- Ru7Ta in P-6m2, #187: BEEF-vdW volume 14.4 Å³ per atom
- Sr2YAg5S6 in C2/m: TASK calculated difference between the minimum direct gap and the fundamental gap with the TASK functional 0.03 eV
- MgCu7Sr8F32 in Immm, #71: r2SCAN+U volume 14.1 Å³ per atom
- Ag8Sr3 in Immm, #71: r²SCAN net spin moment 0.00 μB per atom